Simulation summary

Calculations on Bi₂S₂Te [C2/m] with N12 (remark: doubtful) yield a relative permittivity ε_r (electronic contribution, averaged over directions) of 17.17 and an isotropically averaged refractive index n(λ → ∞) of 4.143.
Calculations on NbMo₂ intermetallic [Cmmm] (constrained to the WMo₂ lattice) with HISS yield a near-Fermi-level density of states (DOS, window half-width ≈ 0.2 eV) of 0.392 states/eV per atom.